Q: What does optB86b-vdW on r2SCAN geometries give for Rh on Si's site in RuSi (Pm-3m) (remark: not checked against measurements)?
A: The heat of solution of rhodium (references: bulk Rh and bulk Si) is 1.97 eV.

Task: estimate the ωB97X-V result for the gas-phase oxidative addition RuCl4 + H2O → RuH(OH)Cl4 (remark: a structure keeps a stray imaginary mode; spin-contaminated; a species has a lower, rearranged form; the path may end in a higher isomer of the product).
Answer: O–H distance in the product (broken bond) 3.94 Å, Mayer bond order (MBO) of the cleaved O–H bond in the product 0.03, d(Ru–O) of the new bond in the product 2.40 Å, Mayer bond order of the product's new ruthenium–oxygen bond 0.24, d(Ru–H) of the new bond in the product 1.55 Å and Mayer bond order of the product's new ruthenium–hydrogen bond 0.89

Q: What does LAK on r2SCAN geometries give for a Zn atom (bonded to 4 O at 1.92 to 2.10 Å) in amorphous ternary oxide containing gallium and zinc in a mole ratio of 1 to 2 (sample 7, generated by quenching, no defect introduced) (remark: such values missed their lab check; a learned potential made the glass; the sign means little, as η is near 1)?
A: The zinc-67 quadrupolar coupling C_Q is 18.8 MHz.

Task: estimate the ωB97M-V/SMD//B3LYP-D4 result for the NH2OH + Ge(OH)(SiH3)3 reaction yielding Ge(OH)(ONH2)(SiH3)2 + SiH4 in water (non-ionized species at 1 mol·L⁻¹ in pure water, solvent not modeled explicitly) (remark: checked against only a few measurements).
Answer: reaction free energy at 25 °C -20.6 kJ mol⁻¹ and Eel(products) − Eel(reactants) -15.9 kJ mol⁻¹

Task: estimate the PBEsol on HSE06 geometries result for a Si dangling bond (backed by three Si, a model of the Pb1 centre) with added S (charge -1; at the interface; nearest its centre are S at 1.0 Å, Si at 1.0 Å and Si at 2.5 Å) in a stack of SiO2/Si(001) (remark: atoms' shifts narrowly missed their lab check; one small model of the interface).
Answer: initial-state O 1s binding energy shift due to the defect, for a single atom 3.5 Å from the defect centre -0.52 eV, defect-induced initial-state O 1s binding-energy shift for one atom 3.7 Å from the defect center (3rd highest value among 3 site types at that distance) -0.55 eV, initial-state O 1s BE shift due to the defect for the atom with the 2nd highest of 3 distinct values 3.7 Å from its center -0.43 eV, defect-induced O 1s XPS binding energy shift in the initial-state approximation for the one atom of the highest-valued of 3 types located 3.7 Å from the center of the defect -0.35 eV, defect-induced O 1s XPS binding energy shift in the initial-state approximation, averaged over 2 atoms located 3.8 Å from the center of the defect -0.47 eV and initial-state O 1s binding energy shift due to the defect, for a single atom 3.9 Å from the defect centre -0.41 eV

Task: estimate the rev-vdW-DF2 result for an ordered monolayer of the alcohol C8H18O (R-OH → RO* + ½ H2, R = octyl) on bare Ni(111) surface (molecules packed at 4.81 per nm², 1 to a cell) (remark: not checked against measurements; uncertain by about 0.2 μB).
Answer: Δμ_spin of the ferromagnetic slab (coated − uncoated) 0.2 μB per molecule

Q: What does PBEsol on HSE06 geometries give for the N_C–Ti_Si complex in 4H-silicon carbide (4H polytype, charge 0, spin 1/2, on the hexagonal site of C and the quasi-cubic site of Si, about Cs symmetry, nucleus: Si with 1 N at 1.83 Å and 3 C at 1.86 to 1.89 Å, 3.0 Å from the atom with the most spin)?
A: The net unpaired spin inside the atomic Voronoi polyhedron is 0.017 electrons.

Q: What does HSE06 give for interstitial O in amorphous In-Ga-Zn oxide (In:Ga:Zn = 1:3:6) (at a site where it rests at charge 0 as a peroxide ion, with O bonded to Zn at 1.92 Å, Zn at 1.95 Å, Zn at 2.24 Å, and O bonded to Zn at 1.98 Å, Zn at 2.10 Å, Fermi level at the conduction band minimum, against ½O2) (remark: a learned potential made the glass; not checked against measurements, and a related check on crystals missed; one site in one model; includes a lasting rearrangement of the glass)?
A: The formation energy in charge state -2 is -1.67 eV.

Q: What does rev-vdW-DF2//r2SCAN+rVV10 give for the etch step (*N)2SiF2 + FNO(g) → (*N)SiF3 + *N(NO) (FNO breaking the Si-N back bond; once the site has reacted with 1 HF; the site also has a dative bond to *NH2) on (0001) face of beta-Si3N4 bearing 6.0 fluorine atoms and 6.0 NH groups per square nanometer (supercell cross-section 1.50 nm²) (remark: not checked against measurements; other bonds change too)?
A: The product energy relative to the separated reactants at the best site found is -0.56 eV.

Q: What does DD-r2SCAN give for a Co_Zn center in cubic zinc sulfide (overall spin moment 3 μB when the defect charge is 0, 2 μB when it is -1)?
A: The mass-weighted atomic displacement between the relaxed 0 and -1 charge states is 2.05 amu^½ Å and the maximum displacement of any atom between the q = 0 and q = -1 geometries is 0.15 Å.

Task: estimate the r²SCAN result for the V_Hf–H_i complex in baddeleyite-type hafnium oxide (overall spin moment 1 μB when the defect charge is 0, 0 μB when it is -1) (remark: such barriers missed their lab check, and real ones can be far lower).
Answer: Eb,n (classical, CC diagram, q = 0 before capture) 1.37 eV

Q: What does LAK on r2SCAN geometries give for an In atom (bonded to 6 O; 2.82 Å from the defect) at interstitial H (charge -1; as a hydroxyl; nearest metals In at 2.8 Å, In at 2.8 Å, In at 3.0 Å, In at 3.0 Å and In at 3.2 Å) in amorphous ternary oxide containing indium and gallium in a mole ratio of 2 to 1 (remark: such values missed their lab check, which had only other elements; a learned potential made the glass; metals trap two of the electrons, and in HSE06 such forms are almost never as stable as charge +1; includes a lasting rearrangement of the glass)?
A: The ¹¹⁵In C_Q is 166 MHz.

Q: What does HISS give for a Sb_Ga center in CuAu-I ordered In0.5Ga0.5As (P-4m2) (overall spin moment 0 μB when the defect charge is +2, 1 μB when it is +1) (remark: such values missed their lab check)?
A: The Franck-Condon photoionization energy for electron release from charge +1 is 0.46 eV, the classical (Franck-Condon) emission energy for radiative hole capture at charge +1 is 0.48 eV and the vertical photoionization energy for hole emission from charge state +2 is 0.91 eV.

Task: estimate the r2SCAN molecular dynamics result for one impact of a neutral 35 eV Ar atom on uncovered amorphous InGaZnO4 surface (incidence ⊥ surface, O 0.86 Å off the incident axis at depth 2.0 Å, Zn 1.02 Å off it at depth 2.0 Å, slab T = 0 K, depth from the top host atom (+ below, − above)) (remark: one trajectory, not a mean; a learned potential made the glass).
Answer: potential energy gained by the system at time 34.2 fs 13.54 eV, potential energy gained by the system at time 54.8 fs 12.28 eV, potential energy gained by the system at time 112 fs 21.13 eV, potential energy gained by the system at time 144.1 fs 19.58 eV, potential energy gained by the system at time 174.1 fs 18.39 eV and potential energy gained by the system at time 232.9 fs 16.04 eV

Task: estimate the r²SCAN result for a Zn atom (bonded to 4 O; 3.59 Å from the defect) at an O vacancy (charge +2; the missing O was bonded to 1 In and 2 Zn; nearest metals Zn at 2.0 Å, Zn at 2.1 Å, In at 2.2 Å, Zn at 3.4 Å and Zn at 3.6 Å) in amorphous ternary oxide containing indium and zinc in a mole ratio of 1 to 1 (remark: not checked against measurements; a learned potential made the glass; without the cell's charged background, about 0.2 eV higher per unit of positive charge; with the core hole its sign may differ).
Answer: initial-state Zn 1s binding energy relative to the average for zinc in the defect-free film 0.04 eV and initial-state zinc 1s core-electron binding energy minus that of the same atom without the defect -0.08 eV

Task: estimate the harmonic transition-state theory on RPBE//rev-vdW-DF2 result for the reaction Rh(C2H4)2(acac)* → Rh(CH3C(O)CHC(CH2)O)(C2H4)2* + H* on Rh(111) precovered with 15.9 Zn per nm² (1.57 nm² cell, acac: acetylacetonate) (remark: may be too fast, as any rise to the separated fragments isn't counted).
Answer: log10 of the reactive uptake coefficient per gas-surface collision at T = 300 °C -30.6